Computed values

[r²SCAN] BaTi3Ga5 in P6_3/mmc, no. 194 (remark: the magnetic order is undecided): magnetic moment = 0.00 μB per atom
[r²SCAN] Gd2Zn2O5 in I-42d, no. 122 (remark: the magnetic order is undecided): magnetic moment = 0.00 μB per atom
[r²SCAN] CoNi2Ge2 in C2/m, no. 12: formation energy from the elements = -0.18 eV atom⁻¹
[r²SCAN+U+rVV10] YCoTiI7 in C2/m: volume = 35.8 Å³/atom
[r²SCAN] Ti2Mn3Al in P6_3/mmc, no. 194, spin-restricted: formation energy from the elements = -0.12 eV atom⁻¹
[HSE] Si3B22C4 in Cm, no. 8: theoretical E_g^dir = 3.38 eV
[r²SCAN+rVV10] ordered InTe0.5Se0.5 in Cm, no. 8: modulus of rigidity = 13 GPa, modulus of elasticity in tension = 34 GPa
[r²SCAN] SrTiInSi2 in P21/m: formation energy from the elements = -0.56 eV atom⁻¹
[r²SCAN+rVV10] Cu3Ga2P4 in P-4m2, no. 115, spin-restricted: volume = 17.1 Å³/atom
[r²SCAN] Mn2CuHg in Fm-3m: magnetic moment = 0.00 μB per atom
[r²SCAN] CaSc3O5 in Cmcm, no. 63: volume = 11.8 Å³/atom
[r²SCAN] La3TiBi5 in P6_3/mcm, no. 193: density ρ = 9.26 g/cm3, decomposition energy (negative if stable) = -1 meV/atom, atomization energy per atom = 4.04 eV atom⁻¹, total DOS at the Fermi energy = 0.33 per eV per atom
[r²SCAN] Zr2Fe2In in Cmmm: bulk modulus = 107 GPa
[r²SCAN+rVV10] Zn3O2Te in Pm: volume = 17.7 Å³/atom
[r²SCAN+rVV10] Mn2VS4 in P2_1/m, no. 11: max. atomic moment = 4.13 Bohr magnetons, saturation magnetization = 0.00 T, abs((N_↑ − N_↓)/(N_↑ + N_↓)) at E_F = 0.00 %, energy gain of the FM state over the most stable alternative spin configuration = -65 meV per magnetic atom
[r²SCAN] WO in P-3m1, no. 164: density ρ = 12.71 g/cm3, atomization energy per atom = 6.80 eV atom⁻¹, total DOS at the Fermi energy = 0.17 per eV per atom